LaY₃Ge₂Mo₂O₁₆ (space group C2) (+3% biaxial strain in the (010) plane) was studied in SOGGA11-X, where its computed band-gap energy equals 5.78 eV.

NiAgF4 (space group Cmmm) was studied in HSE, where its maximum local spin moment equals 1.780 μ_B.

VCrPt6 (space group P4/mmm) (+1.5% biaxial strain in the (001) plane) was studied in GGA-PBEsol, where its computed band-gap energy equals 0.00 eV.

Pb₃Mg₃S₂Se₄ (space group P3̄m1) was studied in GGA-PBEsol, where its orientationally averaged effective hole mass (harmonic average) equals 0.203 m₀.

Within r²SCAN, intermetallic CoPt₆Ni (space group P4/mmm) is found to have a magnetization M of 0.61 μ_B/atom.

intermetallic LaPt (space group P6₃/mmc) was studied in GGA-PBEsol, where its cell volume per atom equals 25.7 Å³ per atom.

Within r²SCAN, Ca₂La₂CuAgO₈ (space group Amm2) (on the lattice of Ba2La2CuAgO8) is found to have an average nearest-neighbor distance of 2.169 Å and an average distance from the Ca site to the atoms in its nearest-neighbour shell of 2.720 Å.

Within HSE, Cs₄SrCaMg₂Bi₄ (space group Ama2) (remark: doubtful: it includes the strain energy of another functional's geometry) is found to have a relative energy E_rel (reference: I4̄2m ordering) of 1.012 meV/atom.